{"formula": "TaCl5 adsorbed on bare monoclinic HfO2(001)", "case": "coverage 0.95 per nm², intact", "xc": "r2SCAN+rVV10", "remark": "the surface is metastable, as it has a lower form; at best metastable, as a reacted form is lower in r2SCAN+rVV10", "surface deformation energy [eV]": 1.53, "adsorbate strain energy (distortion/interaction analysis) [eV]": 1.25, "ΔE_int of the deformed adsorbate and slab [eV]": -6.32, "nonlocal dispersion contribution to the adsorption energy [eV]": -0.77, "ΔZPE_ads [eV]": 0.03, "largest harmonic wavenumber of the adsorbed species [1/cm]": 397}